## Mg$_{3}$CdZn$_{4}$S$_{8}$ (Cm, #8), Sb$_{Mg}$ center (site 2 of 3), on 1 of 6 sublattice sites
r2SCAN+D3(BJ) results
total spin magnetic moment of the cell: 1 Bohr magnetons
max. atomic spin moment m$_{s}$: 0.312 Bohr magnetons

## cubic BaFeO$_{3}$, Cu$_{Fe}$ center, on 1 of 7 sublattice sites
HSE06 results
remark: doubtful
total spin magnetic moment of the cell: 21 Bohr magnetons

## BaPd2S4 (P21/m), Bi substituting for S (next to 1 S), 1 in 16
DD-RSH-CAM results
total spin magnetic moment of the cell: 1 Bohr magnetons

## SrTa$_{4}$O$_{11}$ (P6$_{3}$22, #182), Pb$_{Ta}$ center (site 2 of 2), on 1 of 8 sublattice sites
r2SCAN results
remark: doubtful: the moment doesn't fit the electron count, so bands are partly filled on this k-mesh
total spin magnetic moment of the cell: 0.875 Bohr magnetons
max. atomic spin moment m$_{s}$: 0.079 Bohr magnetons

## WCl$_{3}$Br (C2/m, #12), Se$_{Br}$ center, on 1 of 6 sublattice sites
LDA results
remark: doubtful
total spin magnetic moment of the cell: 0.018 Bohr magnetons
max. atomic spin moment m$_{s}$: 0.003 Bohr magnetons

## Cu$_{5}$ZnO$_{8}$ (F-43m, #216), V$_{Cu}$[0] center (4-fold site), cell size N$_{atoms}$ = 28
HSE03 results
total spin magnetic moment of the cell: 19 Bohr magnetons
max. atomic spin moment m$_{s}$: 1.069 Bohr magnetons

## MgGeNb$_{2}$O$_{8}$ (Cm, #8), Sn$_{Nb}$ center (site 2 of 2), on 1 of 8 sublattice sites
PBEsol results
total spin magnetic moment of the cell: 0.998 Bohr magnetons

## HfS$_{3}$ (P2$_{1}$/m, #11), Na$_{Hf}$ center, on 1 of 8 sublattice sites
rVV10 results
total spin magnetic moment of the cell: 0.932 Bohr magnetons
max. atomic spin moment m$_{s}$: 0.130 Bohr magnetons

## titanite-type CaGe2O5 (C2/c), K substituting for Ca, 1 in 4
vdW-DF2 results
total spin magnetic moment of the cell: 1 Bohr magnetons
max. atomic spin moment m$_{s}$: 0.565 Bohr magnetons

## Hg$_{2}$Mo$_{2}$O$_{7}$ (P-1, #2), K$_{Hg}$ center (site 2 of 2), on 1 of 8 sublattice sites
LDA results
total spin magnetic moment of the cell: 1 Bohr magnetons
max. atomic spin moment m$_{s}$: 0.538 Bohr magnetons

## CsNaPH (P3m1, #156), Ge$_{P}$ center, x_Ge = 11.1%
HSE06 results
total spin magnetic moment of the cell: 1 Bohr magnetons
max. atomic spin moment m$_{s}$: 0.065 Bohr magnetons

## CrTi$_{2}$ZrN$_{4}$ (P4/mmm, #123), Ti$_{Zr}$[0] center, cell size N$_{atoms}$ = 32
HSE06 results
remark: doubtful
total spin magnetic moment of the cell: 11.83 Bohr magnetons